Ca2FeGaO5 (space group Pnma), at 600 K / r2SCAN+U / frequency below which heat is carried in 100 nm grains (50%): 75 cm-1 / frequency below which heat is carried in 100 nm grains (90%): 383 cm-1
NaC3H2O3N3·H2O (space group P-1) / r2SCAN+rVV10 / formation energy: -0.9 eV/atom
Sc2TeSe2 (space group Immm), electrons in the conduction band / r2SCAN + SOC (remark: The undoped crystal's own electrons and holes change the coefficient by 10 μV/K or more up to 10¹⁹ per cm³ at 900 K, and the second set's often at heavier doping and lower temperature too. Those values hang on the gap, and on giving electrons and holes the same relaxation time. r2SCAN usually makes a gap too narrow. HSE06 gives these bands a gap of 1.16 eV) / Seebeck coefficient at 900 K (doping 1e+18 per cm³): -285 μV/K / Seebeck coefficient at 900 K (doping 1e+19 per cm³): -495 μV/K / Seebeck coefficient at 900 K (doping 1e+20 per cm³): -310 μV/K / Seebeck coefficient at 900 K (doping 1e+21 per cm³): -136 μV/K
barium indium oxide (BaIn2O4) (space group P21/c), electrons in the conduction band / HSE / Seebeck coefficient at 900 K (doping 1e+18 per cm³): -476 μV/K / Seebeck coefficient at 900 K (doping 1e+19 per cm³): -282 μV/K / Seebeck coefficient at 900 K (doping 1e+20 per cm³): -113 μV/K
InIrO4 (space group P21/c) / r²SCAN / net magnetic moment: 0.0 μB/atom
Co2TeO6 (space group P42/mnm), T = 300 K / r2SCAN+U / cubic forces at classical thermal displacements percent of harmonic: 12 / four phonon percent of heat carrying phonons scattering: 8 / tunnelling percent of conductivity: 1
lithium lanthanum vanadium oxide (LiLa2VO6) (space group P-1), T = 600 K / r²SCAN / cubic forces at classical thermal displacements percent of harmonic: 22 / four phonon percent of heat carrying phonons scattering: 11 / tunnelling percent of conductivity: 27
AgAuGa2Te4 (space group I-4), holes / HSE06 + SOC / highest power factor over relaxation time (with a coefficient of at least 100 microvolt per K, 300 K): 4.1 ×10¹⁰ W/(m K² s) / highest power factor over relaxation time (with a coefficient of at least 100 microvolt per K, 600 K): 15 ×10¹⁰ W/(m K² s)
KScTeSe (space group R3m), T = 600 K / r2SCAN+rVV10 / lattice thermal conductivity (a): 2.1 W/(m K) / lattice thermal conductivity (b): 2.1 W/(m K) / lattice thermal conductivity (c): 1.3 W/(m K)
Ba5HfN4F2 (space group Amm2) / r²SCAN / largest longitudinal e: 0.77 C/m² / largest longitudinal d: 19.7 pC/N / largest shear d: 39.3 pC/N / size of hydrostatic d: 4.1 pC/N / largest longitudinal g: 125 mV m/N / largest thickness coupling k2: 4.9 %
MgGeAs2 (space group I-42d), electrons / HSE06 + SOC / Seebeck coefficient at 600 K (doping 1e+18 per cm³): -356 μV/K / Seebeck coefficient at 600 K (doping 1e+19 per cm³): -208 μV/K / Seebeck coefficient at 600 K (doping 1e+20 per cm³): -178 μV/K / Seebeck coefficient at 600 K (doping 1e+21 per cm³): -101 μV/K
LaYS3 (lanthanum yttrium sulfide) (space group P21/m), T = 300 K / r²SCAN / lattice thermal conductivity within one 100 nm grain (a): 0.96 W/(m K) / lattice thermal conductivity within one 100 nm grain (b): 2.2 W/(m K) / lattice thermal conductivity within one 100 nm grain (c): 1.1 W/(m K)